DFT results

Ba1 Ca1 O6 Se2 (R$\bar{3}$) by HSE → density 4.229 g/cm³, mean distance to the nearest neighbour 1.875 Å, lattice constant a 5.713 Å, lattice constant c 17.97 Å, mean distance from the Ca site to its 6 nearest neighbours 2.375 Å
Y3Hg2Ga (P4/mmm) by r²SCAN → density 8.313 g/cm³, mean distance to the nearest neighbour 3.154 Å, lattice constant a 3.642 Å, lattice constant c 11.11 Å, mean distance from the Hg site to its 8 nearest neighbours 3.200 Å
Hf3 Mo1 S1 Se5 Te2 (Pm) by r2SCAN+rVV10 → density 7.326 g/cm³, mean distance to the nearest neighbour 2.625 Å, lattice constant a 6.253 Å, lattice constant b 3.607 Å, lattice constant c 13.20 Å, β of the conventional cell 90.01 °
CoNi3In4 (Im-3m) by r²SCAN → density 9.469 g/cm³, mean distance to the nearest neighbour 2.704 Å, lattice constant a 6.245 Å, mean distance from the Co site to its 8 nearest neighbours 2.704 Å
Sb4AlNAs4 (I-4) by r²SCAN → density 5.510 g/cm³, mean distance to the nearest neighbour 2.349 Å, lattice constant a 8.283 Å, lattice constant c 7.272 Å, mean distance from the Al site to its 4 nearest neighbours 2.453 Å
Al5PBi2Sb2 (Imm2) by r²SCAN → density 4.832 g/cm³, mean distance to the nearest neighbour 2.619 Å, lattice constant a 4.318 Å, lattice constant b 4.318 Å, lattice constant c 30.50 Å, mean distance from the Bi site to its 4 nearest neighbours 2.712 Å
Nb1 Ru2 Zr1 (P4/mmm) by GGA-PBEsol → density 9.936 g/cm³, mean distance to the nearest neighbour 2.743 Å, lattice constant a 3.169 Å, lattice constant c 6.429 Å, mean distance from the Nb site to its 8 nearest neighbours 2.728 Å
Al1 Au2 Cd1 (Cm) by r²SCAN → density 12.37 g/cm³, mean distance to the nearest neighbour 2.714 Å, lattice constant a 9.335 Å, lattice constant b 3.478 Å, lattice constant c 4.569 Å, β of the conventional cell 105.2 °
Cu2 Ga1 Mn1 (P4/mmm) by r²SCAN (remark: not the ground state) → density 8.039 g/cm³, mean distance to the nearest neighbour 2.638 Å, lattice constant a 3.731 Å, lattice constant c 3.736 Å, mean distance from the Cu site to its 8 nearest neighbours 2.639 Å
Ga2 La1 (Fd$\bar{3}$m) by r²SCAN → density 7.118 g/cm³, mean distance to the nearest neighbour 3.006 Å, lattice constant a 8.039 Å, mean distance from the Ga site to its 6 nearest neighbours 2.842 Å
Ag2 As1 Bi1 Sc4 Se4 (C222) by r²SCAN → density 4.738 g/cm³, mean distance to the nearest neighbour 2.625 Å, lattice constant a 6.241 Å, lattice constant b 17.92 Å, lattice constant c 6.238 Å, mean distance from As to its 4 nearest neighbours 2.639 Å
Li1 Te2 Y1 (R$\bar{3}$m) by GGA-PBEsol → density 5.314 g/cm³, mean distance to the nearest neighbour 3.001 Å, lattice constant a 4.272 Å, lattice constant c 20.82 Å, mean distance from the Te site to its 6 nearest neighbours 3.016 Å
F6 Pb1 W1 (Fm$\bar{3}$m) by r²SCAN → density 4.857 g/cm³, mean distance to the nearest neighbour 2.024 Å, lattice constant a 8.839 Å, mean distance from the Pb site to its 6 nearest neighbours 2.457 Å
Al6 B1 In1 N8 (P3m1) by r²SCAN → density 3.960 g/cm³, mean distance to the nearest neighbour 1.840 Å, lattice constant a 3.101 Å, lattice constant c 20.12 Å, mean distance from the B site to its 4 nearest neighbours 1.769 Å
half-Heusler ZrCoBi, [110] axis strained uniaxially by -2% by r²SCAN → density 10.17 g/cm³, mean distance to the nearest neighbour 2.646 Å, shortest distance from Zr to its first shell of neighbours 2.640 Å, longest distance from Zr to its first shell of neighbours 2.702 Å, mean transverse strain 0.614 %
Bi2S2Te (I4/mmm) by r²SCAN → density 7.251 g/cm³, mean distance to the nearest neighbour 2.935 Å, lattice constant a 4.601 Å, lattice constant c 13.19 Å, mean distance from the S site to its 4 nearest neighbours 2.737 Å
Mg2 Mo1 O8 Sc2 W1 (C2/m) by r²SCAN (remark: not the ground state; doubtful: the cells may be in different spin or electronic states, so their differences needn't come from the stated change) → density 5.562 g/cm³, mean distance to the nearest neighbour 2.008 Å, lattice constant a 10.59 Å, lattice constant b 6.339 Å, lattice constant c 5.792 Å, β of the conventional cell 123.0 °
ZnSnTeO6 (P312) by r²SCAN → density 6.432 g/cm³, mean distance to the nearest neighbour 1.978 Å, lattice constant a 5.204 Å, lattice constant c 4.489 Å, mean distance from the Zn site to its 6 nearest neighbours 2.174 Å
Ir2 Mg3 Rh1 Sn3 (P$\bar{6}$2m) by r²SCAN → density 9.460 g/cm³, mean distance to the nearest neighbour 2.755 Å, lattice constant a 7.538 Å, lattice constant c 3.269 Å, mean distance from the Sn site to its 12 nearest neighbours 2.969 Å
F1 O4 Ru1 Sr1 (C2/m) by GGA-PBEsol → density 3.361 g/cm³, mean distance to the nearest neighbour 1.883 Å, lattice constant a 9.923 Å, lattice constant b 7.867 Å, lattice constant c 7.150 Å, β of the conventional cell 105.9 °
As1 La1 O4 (I4$_{1}$/amd) by r²SCAN → density 5.130 g/cm³, mean distance to the nearest neighbour 1.820 Å, lattice constant a 7.401 Å, lattice constant c 6.567 Å, mean distance from the As site to its 4 nearest neighbours 1.692 Å
Pt1 Si1 Ti1 (F$\bar{4}$3m), +3% biaxial strain parallel to (110) by r²SCAN → density 8.600 g/cm³, mean distance to the nearest neighbour 2.545 Å, shortest distance from Ti to its first shell of neighbours 2.553 Å, longest distance from Ti to its first shell of neighbours 2.593 Å, strain normal to the (110) plane -2.457 %
BaSr3Mg2SbAs3 (Cm) by r²SCAN → density 4.213 g/cm³, mean distance to the nearest neighbour 2.903 Å, lattice constant a 16.92 Å, lattice constant b 4.528 Å, lattice constant c 8.183 Å, β of the conventional cell 90.02 °
V2PdAsS4 (P-3m1) by r²SCAN → density 5.130 g/cm³, mean distance to the nearest neighbour 2.339 Å, lattice constant a 3.150 Å, lattice constant c 15.49 Å, mean distance from the As site to its 2 nearest neighbours 2.559 Å